With EAM (force field), we obtain for monoclinic CuAu7Ag2 in C2 a G_VRH of 33.49 GPa, a Young's modulus (Voigt–Reuss–Hill average) of 93.63 GPa, a Γ-point frequency of the computational cell's topmost phonon branch of 172.8 cm^-1, an Au4Ag–Cu4Ag mixing energy (Immm endmembers as reference) of -35.80 meV per atom, a Poisson's ratio from the Hill-averaged bulk and shear moduli of 0.398 and a polycrystalline longitudinal elastic wave velocity vl of 3.428 km/s.
With AM05, we obtain for orthorhombic KRbZnSe2 in Ima2 a mean atomic volume of 31.1 Å3/atom.
Calculations on Fe5Pt in Cmmm with GGA-PBEsol (remark: without LO-TO splitting) yield a highest optical phonon frequency at Γ of 303 cm^-1.
Calculations on monoclinic NiGa2S4 in C2/m with PBE0 yield a magnetization M of 0.00 Bohr magnetons per atom.
Calculations on trigonal Cs4Sn3PbSb4 in P3m1 with r2SCAN meta-GGA yield a mean atomic volume of 42.1 Å3/atom.
With PBEsol+DMFT, we obtain for tetragonal ScZrV2Bi2 in I4mm (on the lattice of ScZrV2Sb2) a largest persistent d-electron local moment in the paramagnet of 0.356 μB, a highest instantaneous on-site magnetic moment of the d electrons of 1.934 μB and a quasiparticle mass renormalisation of 1.321.
Calculations on trigonal HfTi2C3 in P3m1 with GGA-PBEsol yield a mean atomic volume of 12.8 Å3/atom.
With PBEsol+DMFT, we obtain for NbSe in P-6m2 a largest persistent d-electron local moment in the paramagnet of 0.139 μB, a highest instantaneous on-site magnetic moment of the d electrons of 1.752 μB and a quasiparticle mass renormalisation of 1.150.